Simulation summary

Task: estimate the DFT-r2SCAN result for P trapped at a vacancy of Si in TaSi2 (P6222) (P next to 5 Ta and 7 Si).
Answer: shortest P-Ta distance 2.56 Å, shortest P-Si distance 2.58 Å and distance of P from the nearest ideal Si site (a vacated one) 0.04 Å